1. HfNb3N4 (P-6m2, hexagonal), biaxial ε∥ = -1.5%, (10-10) plane: PET-OMAD-S (machine-learned potential) total energy per atom referenced to zero strain 7.948 meV per atom, average in-plane stress (tensile positive) -8.067 GPa
2. ordered Zr0.25Ti0.75O2 (P-4m2, tetragonal), uniaxial [110] strain of -0.75%: PET-OMat-S (machine-learned potential) total energy per atom referenced to zero strain 0.311 meV per atom, uniaxial stress (tension positive) -1.071 GPa